Computed values

Q: What does HISS give for AgMnSnSe$_4$ (Imma)?
A: The maximum spin magnetic moment on a single atom is 4.045 Bohr magnetons.

Task: estimate the HSE result for TiV$_5$Pd$_3$ (Fmm2) (remark: doubtful: it includes the strain energy of another functional's geometry).
Answer: energy of mixing ΔE$_{mix}$ (reference states: Ti$_2$Pd and V$_2$Pd, both in space group I4/mmm) 9.280 meV per atom